{"formula": "OH-bearing amorphous Al2O3, rearranged", "case": "recoil ejection of OH from the surface, kick along the outward normal to the group OH as a whole, which has 1 O-Al bond to the surface and whose O lies 0.41 Å below the highest atom, 1.11 nm² cell at 0 K, one trajectory after a recoil of 7.591 eV", "xc": "r2SCAN molecular dynamics", "remark": "a learned potential made the glass", "pull-back force on OH at 5.96 fs [eV/Å]": 3.70, "pull-back force on OH at 12.73 fs [eV/Å]": 3.47, "pull-back force on OH at 20.79 fs [eV/Å]": 2.77, "pull-back force on OH at 29.79 fs [eV/Å]": 1.75, "pull-back force on OH at 43.29 fs [eV/Å]": 0.92, "pull-back force on OH at 58.29 fs [eV/Å]": 0.51}